Relaxed structures from a DFT study of SiHCl3 adsorbed on Si-terminated tetragonal WSi2(112) precovered with 9.6 CO per nm²

They can include metastable forms and reference structures, such as a clean host or a free molecule. Learned potentials proposed many of the starting structures, and made any amorphous part.

A slab (C12Cl3HO12Si61W24), relaxed in rev-vdW-DF2 with the first 48 atoms held:
113
Lattice="12.8777 0 0 -3.2607 9.6582 0 0 0 30" pbc="T T F"
Si 3.079 3.092 6
Si 9.518 3.092 6
Si -0.154 6.311 6
Si 6.285 6.311 6
Si 3.051 9.531 6
Si 9.49 9.531 6
Si 5.51 2.3 6.67
Si 11.949 2.3 6.67
Si 2.276 5.519 6.67
Si 8.715 5.519 6.67
Si -0.957 8.739 6.67
Si 5.482 8.739 6.67
W 1.479 1.485 7.321
W 7.918 1.485 7.321
W 4.685 4.705 7.321
W 11.124 4.705 7.321
W 1.451 7.924 7.321
W 7.89 7.924 7.321
Si 3.887 0.671 7.973
Si 10.326 0.671 7.973
Si 0.654 3.89 7.973
Si 7.093 3.89 7.973
Si 3.86 7.109 7.973
Si 10.299 7.109 7.973
Si 3.085 3.098 8.643
Si 9.524 3.098 8.643
Si -0.148 6.317 8.643
Si 6.29 6.317 8.643
Si 3.057 9.537 8.643
Si 9.496 9.537 8.643
W 5.493 2.283 9.294
W 11.932 2.283 9.294
W 2.26 5.503 9.294
W 8.699 5.503 9.294
W -0.973 8.722 9.294
W 5.465 8.722 9.294
Si 1.462 1.468 9.946
Si 7.901 1.468 9.946
Si 4.668 4.688 9.946
Si 11.107 4.688 9.946
Si 1.435 7.907 9.946
Si 7.874 7.907 9.946
Si 3.893 0.676 10.616
Si 10.332 0.676 10.616
Si 0.66 3.896 10.616
Si 7.099 3.896 10.616
Si 3.866 7.115 10.616
Si 10.304 7.115 10.616
W 9.496 3.044 11.315
W 3.108 3.118 11.285
W -0.183 6.298 11.338
W 6.288 6.306 11.272
W 3.017 9.516 11.343
W 9.489 9.535 11.327
Si 8.798 5.418 11.839
Si 5.493 2.279 11.934
Si 2.244 5.518 11.913
Si 5.393 8.734 11.922
Si 11.951 2.298 11.952
Si -0.987 8.742 11.962
Si 7.772 8.072 12.342
Si 4.73 4.729 12.483
Si 7.914 1.495 12.719
Si 1.395 7.89 12.735
Si 11.056 4.635 12.814
Si 1.334 1.365 12.982
W 10.316 0.694 13.315
W 10.279 7.116 13.312
W 3.945 0.706 13.404
W 7.069 3.913 13.404
W 0.678 3.977 13.381
W 3.88 7.129 13.377
Si 2.985 2.982 13.752
Si 7.734 6.301 13.823
Si -0.191 6.284 13.934
Si 9.182 9.215 13.95
Si 3.1 9.545 13.889
Si 9.546 3.089 14.01
Si 6.046 8.022 14.436
Si 2.589 5.244 14.615
Si 12.105 2.171 14.679
Si 5.477 2.394 14.777
Si 5.37 5.521 14.763
Si -1.04 8.775 14.786
C 0.505 0.802 14.883
C 10.108 6.495 15.22
C 10.09 0.482 15.311
C 4.046 4.293 15.339
C 3.407 7.57 15.292
C 4.099 0.366 15.389
C 7.553 3.909 15.362
C 0.519 3.993 15.402
C 6.693 1.09 15.527
C -0.025 7.336 15.606
C 10.677 3.101 15.737
O 1.451 0.305 15.771
O 4.528 3.203 16.022
C 6.11 6.96 16.105
O 10.01 6.209 16.34
O 3.235 7.756 16.431
O 4.269 0.246 16.539
O 10.101 0.416 16.477
O 7.363 0.921 16.492
O 7.74 3.96 16.509
O 0.516 4.049 16.569
O 0.516 7.057 16.636
O 10.534 3.491 16.84
O 6.507 6.951 17.218
Cl 12.377 1.213 18.511
Cl 2.662 2.275 18.585
Cl -1.286 8.666 18.896
Si 1.345 0.902 19.335
H 1.255 1.06 20.798

A slab (C12Cl3HO12Si61W24), relaxed in rev-vdW-DF2 with the first 48 atoms held:
113
Lattice="12.8777 0 0 -3.2607 9.6582 0 0 0 30" pbc="T T F"
Si 3.079 3.092 6
Si 9.518 3.092 6
Si -0.154 6.311 6
Si 6.285 6.311 6
Si 3.051 9.531 6
Si 9.49 9.531 6
Si 5.51 2.3 6.67
Si 11.949 2.3 6.67
Si 2.276 5.519 6.67
Si 8.715 5.519 6.67
Si -0.957 8.739 6.67
Si 5.482 8.739 6.67
W 1.479 1.485 7.321
W 7.918 1.485 7.321
W 4.685 4.705 7.321
W 11.124 4.705 7.321
W 1.451 7.924 7.321
W 7.89 7.924 7.321
Si 3.887 0.671 7.973
Si 10.326 0.671 7.973
Si 0.654 3.89 7.973
Si 7.093 3.89 7.973
Si 3.86 7.109 7.973
Si 10.299 7.109 7.973
Si 3.085 3.098 8.643
Si 9.524 3.098 8.643
Si -0.148 6.317 8.643
Si 6.29 6.317 8.643
Si 3.057 9.537 8.643
Si 9.496 9.537 8.643
W 5.493 2.283 9.294
W 11.932 2.283 9.294
W 2.26 5.503 9.294
W 8.699 5.503 9.294
W -0.973 8.722 9.294
W 5.465 8.722 9.294
Si 1.462 1.468 9.946
Si 7.901 1.468 9.946
Si 4.668 4.688 9.946
Si 11.107 4.688 9.946
Si 1.435 7.907 9.946
Si 7.874 7.907 9.946
Si 3.893 0.676 10.616
Si 10.332 0.676 10.616
Si 0.66 3.896 10.616
Si 7.099 3.896 10.616
Si 3.866 7.115 10.616
Si 10.304 7.115 10.616
W 3.103 3.151 11.243
W 9.496 3.04 11.34
W 6.302 6.305 11.291
W 3.051 9.503 11.324
W 9.488 9.544 11.267
W -0.183 6.294 11.362
Si 8.789 5.418 11.833
Si 5.505 2.279 11.931
Si 2.241 5.524 11.901
Si 5.419 8.717 11.939
Si 11.963 2.269 11.968
Si -1.036 8.735 12.042
Si 7.865 8.081 12.379
Si 4.724 4.722 12.471
Si 7.896 1.453 12.734
Si 1.419 7.946 12.674
Si 11.07 4.669 12.771
Si 1.294 1.267 13.008
W 3.922 0.742 13.18
W 10.342 0.655 13.345
W 10.188 7.084 13.269
W 7.036 3.855 13.443
W 0.633 4.015 13.403
W 3.87 7.106 13.359
Si 2.921 2.949 13.678
Si 7.693 6.235 13.816
Si -0.216 6.426 13.92
Si 2.993 9.55 13.921
Si 9.544 3.15 13.964
Si 9.089 9.037 14.396
Si 2.584 5.214 14.543
Si 6.063 7.954 14.465
Si 12.125 2.14 14.624
Si 5.266 2.3 14.787
Si 5.338 5.464 14.762
C 0.546 0.797 14.894
Si -0.446 9.355 15.066
C 9.544 0.718 15.183
C 10.168 6.407 15.153
C 3.283 7.508 15.248
C 7.46 3.727 15.411
C 0.526 4.043 15.421
C 3.975 4.295 15.361
C -0.072 7.534 15.638
C 6.259 0.958 15.712
C 10.75 3.057 15.692
O 1.564 0.545 15.838
O 4.363 3.177 16.037
C 5.975 6.886 16.15
C 8.511 8.732 16.232
O 9.163 0.76 16.288
O 10.117 6.061 16.263
O 3.024 7.638 16.381
O 7.649 3.725 16.559
O 0.54 4.053 16.588
O 0.05 7.004 16.704
O 6.515 0.642 16.825
O 10.546 3.331 16.822
O 6.181 6.85 17.314
O 8.255 8.803 17.341
Cl 3.726 0.389 18.094
Cl 0.693 1.647 18.84
Cl -1.978 8.024 19.143
Si 2.081 0.233 19.328
H 2.546 0.449 20.71

A slab (C12Cl3HO12Si61W24), relaxed in rev-vdW-DF2 with the first 48 atoms held:
113
Lattice="12.8777 0 0 -3.2607 9.6582 0 0 0 30" pbc="T T F"
Si 3.079 3.092 6
Si 9.518 3.092 6
Si -0.154 6.311 6
Si 6.285 6.311 6
Si 3.051 9.531 6
Si 9.49 9.531 6
Si 5.51 2.3 6.67
Si 11.949 2.3 6.67
Si 2.276 5.519 6.67
Si 8.715 5.519 6.67
Si -0.957 8.739 6.67
Si 5.482 8.739 6.67
W 1.479 1.485 7.321
W 7.918 1.485 7.321
W 4.685 4.705 7.321
W 11.124 4.705 7.321
W 1.451 7.924 7.321
W 7.89 7.924 7.321
Si 3.887 0.671 7.973
Si 10.326 0.671 7.973
Si 0.654 3.89 7.973
Si 7.093 3.89 7.973
Si 3.86 7.109 7.973
Si 10.299 7.109 7.973
Si 3.085 3.098 8.643
Si 9.524 3.098 8.643
Si -0.148 6.317 8.643
Si 6.29 6.317 8.643
Si 3.057 9.537 8.643
Si 9.496 9.537 8.643
W 5.493 2.283 9.294
W 11.932 2.283 9.294
W 2.26 5.503 9.294
W 8.699 5.503 9.294
W -0.973 8.722 9.294
W 5.465 8.722 9.294
Si 1.462 1.468 9.946
Si 7.901 1.468 9.946
Si 4.668 4.688 9.946
Si 11.107 4.688 9.946
Si 1.435 7.907 9.946
Si 7.874 7.907 9.946
Si 3.893 0.676 10.616
Si 10.332 0.676 10.616
Si 0.66 3.896 10.616
Si 7.099 3.896 10.616
Si 3.866 7.115 10.616
Si 10.304 7.115 10.616
W 3.096 3.103 11.313
W 9.502 3.055 11.329
W -0.174 6.306 11.349
W 6.284 6.301 11.3
W 3.032 9.519 11.308
W 9.481 9.541 11.313
Si 8.782 5.434 11.834
Si 5.501 2.271 11.92
Si 11.955 2.295 11.943
Si 2.242 5.516 11.914
Si 5.392 8.745 11.933
Si -0.99 8.745 11.968
Si 7.775 8.084 12.344
Si 4.678 4.759 12.572
Si 7.901 1.478 12.717
Si 11.09 4.685 12.746
Si 1.437 7.924 12.713
Si 1.379 1.401 12.935
W 3.926 0.662 13.337
W 10.268 7.12 13.264
W 10.328 0.73 13.35
W 7.068 3.938 13.367
W 0.636 3.971 13.376
W 3.888 7.157 13.375
Si 3.036 3.045 13.835
Si 7.676 6.305 13.825
Si 6.334 0.002 13.905
Si 9.511 3.171 13.921
Si -0.217 6.336 13.94
Si 9.162 9.242 13.957
Si 2.589 5.302 14.546
Si 6.078 8.046 14.473
Si 5.376 2.523 14.584
Si -1.15 8.893 14.648
Si 12.048 2.281 14.725
C 0.78 0.529 14.886
Si 5.328 5.565 14.942
C 9.664 0.788 15.248
C 9.982 6.72 15.219
C 3.332 7.686 15.242
C 3.695 0.717 15.341
C 7.598 3.871 15.31
C 0.529 4.242 15.389
C 10.704 3.345 15.622
C -0.135 7.542 15.623
C 6.309 1.33 15.768
O 0.333 1.51 15.752
C 3.762 4.836 16.031
C 6.096 7.06 16.164
O 9.337 0.854 16.365
O 9.817 6.576 16.359
O 3.096 7.884 16.37
O 3.617 0.832 16.505
O 7.779 3.915 16.46
O 0.473 4.372 16.546
O 10.511 3.882 16.657
O 0.285 7.316 16.707
O 6.587 1.028 16.86
O 3.69 4.396 17.134
H 8.422 9.052 17.15
O 6.418 7.083 17.303
Cl -1.874 9.193 18.408
Si 8.973 9.435 18.471
Cl 11.773 1.727 18.853
Cl 8.197 8.243 19.924

A slab (C12Cl3HO12Si61W24), relaxed in rev-vdW-DF2 with the first 48 atoms held:
113
Lattice="12.8777 0 0 -3.2607 9.6582 0 0 0 30" pbc="T T F"
Si 3.079 3.092 6
Si 9.518 3.092 6
Si -0.154 6.311 6
Si 6.285 6.311 6
Si 3.051 9.531 6
Si 9.49 9.531 6
Si 5.51 2.3 6.67
Si 11.949 2.3 6.67
Si 2.276 5.519 6.67
Si 8.715 5.519 6.67
Si -0.957 8.739 6.67
Si 5.482 8.739 6.67
W 1.479 1.485 7.321
W 7.918 1.485 7.321
W 4.685 4.705 7.321
W 11.124 4.705 7.321
W 1.451 7.924 7.321
W 7.89 7.924 7.321
Si 3.887 0.671 7.973
Si 10.326 0.671 7.973
Si 0.654 3.89 7.973
Si 7.093 3.89 7.973
Si 3.86 7.109 7.973
Si 10.299 7.109 7.973
Si 3.085 3.098 8.643
Si 9.524 3.098 8.643
Si -0.148 6.317 8.643
Si 6.29 6.317 8.643
Si 3.057 9.537 8.643
Si 9.496 9.537 8.643
W 5.493 2.283 9.294
W 11.932 2.283 9.294
W 2.26 5.503 9.294
W 8.699 5.503 9.294
W -0.973 8.722 9.294
W 5.465 8.722 9.294
Si 1.462 1.468 9.946
Si 7.901 1.468 9.946
Si 4.668 4.688 9.946
Si 11.107 4.688 9.946
Si 1.435 7.907 9.946
Si 7.874 7.907 9.946
Si 3.893 0.676 10.616
Si 10.332 0.676 10.616
Si 0.66 3.896 10.616
Si 7.099 3.896 10.616
Si 3.866 7.115 10.616
Si 10.304 7.115 10.616
W 3.054 3.126 11.332
W 9.497 3.06 11.334
W -0.17 6.289 11.344
W 6.299 6.293 11.313
W 3.058 9.505 11.325
W 9.484 9.533 11.289
Si 8.795 5.438 11.839
Si 5.494 2.265 11.925
Si 2.249 5.53 11.882
Si 5.418 8.732 11.929
Si 11.93 2.293 11.967
Si -0.993 8.723 11.969
Si 7.855 8.059 12.396
Si 4.72 4.709 12.568
Si 7.889 1.448 12.723
Si 1.432 1.458 12.678
Si 11.098 4.699 12.742
Si 1.451 7.929 12.683
W 3.888 0.705 13.151
W 10.344 0.685 13.293
W 7.065 3.877 13.35
W 10.281 7.129 13.294
W 0.638 3.978 13.385
W 3.932 7.098 13.365
Si 2.961 2.942 13.898
Si 9.563 3.124 13.905
Si 7.748 6.242 13.86
Si -0.172 6.39 13.908
Si 2.924 9.592 13.943
Si 9.293 9.29 14.042
Si 6.141 7.984 14.411
Si 2.677 5.244 14.473
Si 5.294 2.456 14.637
Si -0.703 2.092 14.676
Si -0.827 9.15 14.782
Si 5.394 5.485 14.947
C 9.615 0.675 15.174
C 10.189 6.579 15.234
C 3.556 7.872 15.211
C 0.334 0.699 15.345
C 7.661 3.713 15.273
C 0.345 4.168 15.362
C 10.768 3.083 15.628
C 0.081 7.631 15.569
C 6.18 1.11 15.681
O 1.55 0.484 15.909
C 4.926 3.807 16.051
C 6.196 7.027 16.133
O 9.228 0.713 16.273
O 7.857 3.715 16.423
C 2.665 5.367 16.35
O 10.144 6.303 16.359
O 3.482 8.008 16.377
O 0.248 4.306 16.52
O 0.573 7.314 16.606
O 10.504 3.385 16.737
O 6.326 0.829 16.817
O 4.817 3.66 17.229
O 6.608 7.069 17.241
H 3.723 0.499 17.488
O 2.77 5.443 17.485
Si 2.958 0.648 18.742
Cl 1.832 2.358 18.658
Cl -1.543 8.7 18.994
Cl 4.264 0.767 20.301

A slab (C12Cl3HO12Si61W24), relaxed in rev-vdW-DF2 with the first 48 atoms held:
113
Lattice="12.8777 0 0 -3.2607 9.6582 0 0 0 30" pbc="T T F"
Si 3.079 3.092 6
Si 9.518 3.092 6
Si -0.154 6.311 6
Si 6.285 6.311 6
Si 3.051 9.531 6
Si 9.49 9.531 6
Si 5.51 2.3 6.67
Si 11.949 2.3 6.67
Si 2.276 5.519 6.67
Si 8.715 5.519 6.67
Si -0.957 8.739 6.67
Si 5.482 8.739 6.67
W 1.479 1.485 7.321
W 7.918 1.485 7.321
W 4.685 4.705 7.321
W 11.124 4.705 7.321
W 1.451 7.924 7.321
W 7.89 7.924 7.321
Si 3.887 0.671 7.973
Si 10.326 0.671 7.973
Si 0.654 3.89 7.973
Si 7.093 3.89 7.973
Si 3.86 7.109 7.973
Si 10.299 7.109 7.973
Si 3.085 3.098 8.643
Si 9.524 3.098 8.643
Si -0.148 6.317 8.643
Si 6.29 6.317 8.643
Si 3.057 9.537 8.643
Si 9.496 9.537 8.643
W 5.493 2.283 9.294
W 11.932 2.283 9.294
W 2.26 5.503 9.294
W 8.699 5.503 9.294
W -0.973 8.722 9.294
W 5.465 8.722 9.294
Si 1.462 1.468 9.946
Si 7.901 1.468 9.946
Si 4.668 4.688 9.946
Si 11.107 4.688 9.946
Si 1.435 7.907 9.946
Si 7.874 7.907 9.946
Si 3.893 0.676 10.616
Si 10.332 0.676 10.616
Si 0.66 3.896 10.616
Si 7.099 3.896 10.616
Si 3.866 7.115 10.616
Si 10.304 7.115 10.616
W 3.1 3.098 11.318
W 9.499 3.052 11.322
W -0.172 6.308 11.349
W 6.282 6.302 11.305
W 3.027 9.52 11.305
W 9.483 9.54 11.311
Si 8.79 5.43 11.83
Si 5.494 2.284 11.861
Si 11.952 2.294 11.942
Si 2.246 5.509 11.925
Si 5.391 8.737 11.944
Si -0.993 8.747 11.968
Si 7.765 8.103 12.339
Si 4.685 4.743 12.576
Si 7.904 1.502 12.691
Si 1.443 7.919 12.711
Si 11.087 4.67 12.759
Si 1.382 1.404 12.933
W 3.931 0.655 13.345
W 10.308 0.732 13.35
W 10.264 7.117 13.26
W 7.068 3.943 13.384
W 0.634 3.968 13.373
W 3.885 7.151 13.395
Si 7.678 6.319 13.806
Si 6.368 0.003 13.851
Si 3.072 3.02 13.852
Si -0.207 6.326 13.93
Si 9.55 3.201 13.957
Si 9.134 9.23 13.988
Si 5.568 2.304 14.518
Si 6.088 7.988 14.547
Si 2.591 5.271 14.56
Si -1.155 8.876 14.622
Si 12.06 2.244 14.731
C 0.806 0.539 14.837
Si 5.317 5.504 14.917
C 9.343 0.831 15.107
C 10.055 6.614 15.198
C 3.306 7.713 15.243
C 3.75 0.562 15.338
C 7.706 4.006 15.294
C 0.496 4.242 15.381
C -0.164 7.509 15.605
O 0.396 1.513 15.729
C 10.703 3.185 15.728
C 3.782 4.777 16.016
O 8.785 0.907 16.134
C 6.031 6.971 16.217
C 5.942 2.02 16.315
O 9.953 6.389 16.334
O 7.923 4.158 16.431
O 3.035 7.956 16.355
O 3.734 0.626 16.513
O 0.426 4.38 16.538
O 0.204 7.277 16.709
O 10.476 3.511 16.84
O 3.726 4.288 17.104
O 6.161 2.033 17.441
O 6.248 6.94 17.378
H -1.834 9.139 17.405
Cl 8.19 9.421 17.735
Si -2.768 9.555 18.469
Cl 0.884 1.806 19.054
Cl -2.59 8.276 20.044

A slab (C12Cl3HO12Si61W24), relaxed in rev-vdW-DF2 with the first 48 atoms held:
113
Lattice="12.8777 0 0 -3.2607 9.6582 0 0 0 30" pbc="T T F"
Si 3.079 3.092 6
Si 9.518 3.092 6
Si -0.154 6.311 6
Si 6.284 6.311 6
Si 3.051 9.531 6
Si 9.49 9.531 6
Si 5.51 2.3 6.67
Si 11.949 2.3 6.67
Si 2.276 5.52 6.67
Si 8.715 5.52 6.67
Si -0.957 8.739 6.67
Si 5.482 8.739 6.67
W 1.479 1.485 7.322
W 7.918 1.485 7.322
W 4.685 4.705 7.322
W 11.124 4.705 7.322
W 1.451 7.924 7.322
W 7.89 7.924 7.322
Si 3.887 0.671 7.973
Si 10.326 0.671 7.973
Si 0.654 3.89 7.973
Si 7.093 3.89 7.973
Si 3.86 7.109 7.973
Si 10.298 7.109 7.973
Si 3.085 3.098 8.643
Si 9.524 3.098 8.643
Si -0.148 6.317 8.643
Si 6.29 6.317 8.643
Si 3.057 9.537 8.643
Si 9.496 9.537 8.643
W 5.493 2.283 9.294
W 11.932 2.283 9.294
W 2.26 5.503 9.294
W 8.699 5.503 9.294
W -0.973 8.722 9.294
W 5.465 8.722 9.294
Si 1.462 1.468 9.946
Si 7.901 1.468 9.946
Si 4.668 4.688 9.946
Si 11.107 4.688 9.946
Si 1.435 7.907 9.946
Si 7.874 7.907 9.946
Si 3.893 0.676 10.616
Si 10.332 0.676 10.616
Si 0.66 3.896 10.616
Si 7.099 3.896 10.616
Si 3.866 7.115 10.616
Si 10.304 7.115 10.616
W 9.496 9.543 11.25
W 3.069 3.092 11.335
W 9.498 3.06 11.33
W 6.303 6.304 11.307
W 3.029 9.522 11.305
W -0.169 6.298 11.357
Si 8.784 5.436 11.826
Si 5.49 2.272 11.917
Si 11.931 2.283 11.949
Si 2.252 5.515 11.927
Si -1.008 8.705 11.932
Si 5.43 8.749 11.917
Si 7.901 8.097 12.424
Si 4.686 4.779 12.59
Si 1.398 1.466 12.72
Si 7.904 1.452 12.731
Si 1.438 7.951 12.717
Si 11.104 4.729 12.751
W 3.846 0.69 13.35
W 10.357 0.705 13.315
W 10.201 7.109 13.274
W 3.916 7.183 13.324
W 0.637 3.914 13.376
W 7.057 3.895 13.375
Si 7.674 6.262 13.823
Si 6.281 0.037 13.901
Si 3.038 3.173 13.867
Si 9.531 3.173 13.88
Si -0.115 6.367 13.977
Si 6.126 8.025 14.418
Si 9.262 9.314 14.392
Si -1.248 8.913 14.456
Si 12.089 2.121 14.65
Si 5.326 2.519 14.572
Si 2.341 5.597 14.559
Si 5.242 5.568 14.944
C 9.544 0.762 15.155
C 9.974 6.564 15.195
C 3.459 7.827 15.192
C 3.406 0.92 15.309
C 7.604 3.83 15.315
C 0.567 3.958 15.406
C 10.781 3.222 15.594
C -0.322 7.723 15.673
C 6.104 1.41 15.909
C 3.603 4.917 15.964
C 12.592 0.69 16.056
C 6.134 7.064 16.13
O 9.125 0.837 16.242
O 9.86 6.325 16.327
O 3.264 7.992 16.339
O 3.176 1.092 16.445
O 7.804 3.862 16.462
O 0.576 4.028 16.568
O 10.554 3.62 16.677
O 0.041 7.51 16.771
O 6.241 1.054 17.005
O 3.495 4.445 17.053
O -0.018 0.734 17.208
O 6.522 7.093 17.247
Cl 2.04 2.574 19.43
Cl -1.236 8.893 19.518
Si 1.401 0.936 20.47
Cl 12.239 0.949 20.599
H 1.974 0.964 21.829

A slab (C12O12Si60W24), relaxed in rev-vdW-DF2 with the first 48 atoms held:
108
Lattice="12.8777 0 0 -3.2607 9.6582 0 0 0 30" pbc="T T F"
Si 3.079 3.092 6
Si 9.518 3.092 6
Si -0.154 6.311 6
Si 6.285 6.311 6
Si 3.051 9.531 6
Si 9.49 9.531 6
Si 5.51 2.3 6.67
Si 11.949 2.3 6.67
Si 2.276 5.519 6.67
Si 8.715 5.519 6.67
Si -0.957 8.739 6.67
Si 5.482 8.739 6.67
W 1.479 1.485 7.321
W 7.918 1.485 7.321
W 4.685 4.705 7.321
W 11.124 4.705 7.321
W 1.451 7.924 7.321
W 7.89 7.924 7.321
Si 3.887 0.671 7.973
Si 10.326 0.671 7.973
Si 0.654 3.89 7.973
Si 7.093 3.89 7.973
Si 3.86 7.109 7.973
Si 10.299 7.109 7.973
Si 3.085 3.098 8.643
Si 9.524 3.098 8.643
Si -0.148 6.317 8.643
Si 6.29 6.317 8.643
Si 3.057 9.537 8.643
Si 9.496 9.537 8.643
W 5.493 2.283 9.294
W 11.932 2.283 9.294
W 2.26 5.503 9.294
W 8.699 5.503 9.294
W -0.973 8.722 9.294
W 5.465 8.722 9.294
Si 1.462 1.468 9.946
Si 7.901 1.468 9.946
Si 4.668 4.688 9.946
Si 11.107 4.688 9.946
Si 1.435 7.907 9.946
Si 7.874 7.907 9.946
Si 3.893 0.676 10.616
Si 10.332 0.676 10.616
Si 0.66 3.896 10.616
Si 7.099 3.896 10.616
Si 3.866 7.115 10.616
Si 10.304 7.115 10.616
W 3.1 3.152 11.241
W 9.495 3.043 11.341
W 6.306 6.304 11.292
W 3.052 9.5 11.322
W 9.487 9.542 11.264
W -0.185 6.293 11.362
Si 8.791 5.422 11.835
Si 5.503 2.274 11.934
Si 2.243 5.523 11.896
Si 5.418 8.717 11.939
Si 11.956 2.269 11.963
Si -1.027 8.738 12.012
Si 7.868 8.08 12.382
Si 4.724 4.721 12.474
Si 7.885 1.449 12.74
Si 1.417 7.939 12.68
Si 11.076 4.676 12.772
Si 1.282 1.279 12.991
W 3.914 0.728 13.162
W 10.335 0.658 13.343
W 10.216 7.109 13.297
W 7.032 3.85 13.448
W 0.639 3.996 13.391
W 3.874 7.1 13.353
Si 2.926 2.937 13.675
Si 7.703 6.233 13.821
Si -0.186 6.392 13.935
Si 2.983 9.55 13.933
Si 9.539 3.157 13.962
Si 9.067 9.055 14.398
Si 2.59 5.207 14.53
Si 6.066 7.951 14.463
Si 12.115 2.14 14.624
Si 5.239 2.289 14.798
Si 5.341 5.462 14.768
C 0.533 0.806 14.908
Si -0.617 9.218 14.906
C 9.498 0.719 15.164
C 10.178 6.396 15.167
C 3.296 7.5 15.246
C 7.443 3.699 15.418
C 0.543 4.006 15.412
C 3.973 4.299 15.369
C 10.74 3.049 15.693
C -0.081 7.533 15.669
O 1.572 0.531 15.817
C 6.173 0.932 15.76
O 4.347 3.18 16.045
C 5.988 6.892 16.151
O 9.078 0.757 16.256
O 10.122 6.037 16.272
C 8.554 8.721 16.253
O 3.048 7.613 16.383
O 7.631 3.688 16.566
O 0.564 4.009 16.579
O 10.524 3.303 16.825
O 0.045 7.065 16.759
O 6.328 0.585 16.88
O 6.207 6.859 17.312
O 8.415 8.747 17.384
